A Vac_P× center (site 1 of 3) in Hf₂Co₁₂P₇ (space group P6̄, No. 174) (42-site supercell) was studied in r²SCAN, where its density of states within about 0.4 eV of the Fermi energy equals 0.406 states/eV per atom, its spin polarisation of the electronic states near the Fermi level equals 4.58 %, its cell spin magnetic moment equals 17.25 μ_B and its maximum local spin moment equals 1.499 μ_B.
A Hf_Nb center (site 1 of 2) in ZrNb₂WN₄ (space group P3m1, No. 156) (1 out of 8) was studied in r²SCAN, where its lattice parameter along the a axis equals 2.989 angstrom, its c-axis length equals 11.24 angstrom, its mean dopant–neighbour distance over the 6 closest atoms equals 2.229 angstrom and its relative change in volume per atom equals 0.478 %.
Within r²SCAN, a Li_Pd center in LaRhPdGa₂ (space group I4̄m2, No. 119) (1 out of 5) is found to have a substitution energy E_sub of 1.18 eV.
a (110)-oriented CuIn₃ surface (space group P2₁/m, No. 11) (thickness t = 3.5 Å) was studied in r²SCAN, where its density of states within about 0.2 eV of the Fermi energy equals 0.418 states/eV per atom.
Within LDA, MnIr3 (space group P63/mmc) (remark: not the ground state) is found to have a magnetic moment per atom of 0.41 μB/atom.
Ru₂GeSi (space group P2₁, No. 4) was studied in r²SCAN, where its formation energy from the elements equals -0.45 eV atom⁻¹.
A sheet of SrS2O6 (space group R3) (1 layer) was studied in N12-SX, where its calculated band gap equals 7.64 eV.
Within HSE06, a (101̄1)-oriented CaSn₂Bi₂ surface (space group R3̄m, No. 166) (thickness t = 11.6 Å) (remark: doubtful: it includes the strain energy of another functional's geometry) is found to have a specific surface energy of 0.72 J/m^2.
Within r²SCAN+rVV10+SOC, a Vac_Zn× center in Nb₄AuZnC₂ (space group P6̄m2, No. 187) (32-site supercell) is found to have a density of states within about 0.4 eV of the Fermi energy of 0.503 states/eV per atom.
a (100)-oriented ZrPS surface (space group P4/nmm, No. 129) (thickness t = 3.6 Å) was studied in r²SCAN, where its calculated band gap equals 0.00 eV.
Within r²SCAN, MgZn₆Ga₂ (space group Immm, No. 71) is found to have a density of states within about 0.2 eV of the Fermi energy of 0.303 states/eV per atom.
Within PET-OMAD-S (machine-learned potential), CdZn₄S₂Te₃ (space group R3m, No. 160) is found to have a lowest zone-centre optic mode frequency (negative when imaginary) of 27.26 1/cm.